With a mean-field microkinetic model on rev-vdW-DF2 (worse than guessing on published processes), we obtain for the RuCl₄/H₂ thermal ALD process for Ru on Ru(0001) (doses: 10 Pa for 2 s then 100 Pa for 10 s, with 5 s purges) (remark: this model missed its lab check; by-products leave only because the model's crowding weakens their binding; self-limited growth) a net Ru deposition per ALD cycle at 200 °C of 2.5 atoms/nm².